Simulation summary

| Crystal | Symmetry | Case | Method | Remark | Result |
|---|---|---|---|---|---|
| ordered In<sub>0.25</sub>Ga<sub>0.75</sub>N | R3m, No. 160 | neutral Ga vacancy (site 1 of 3), 32-atom host supercell | r²SCAN | doubtful: two programs disagree under PBEsol | net spin magnetic moment per cell 3.001 Bohr magnetons |
| In<sub>7</sub>P<sub>2</sub>Sb<sub>5</sub> | Cm, No. 8 | neutral In-on-Sb antisite defect (site 4 of 5), 42-atom host supercell | GGA-PBEsol | doubtful | net spin magnetic moment per cell 0.356 Bohr magnetons; maximum local spin moment 0.040 Bohr magnetons |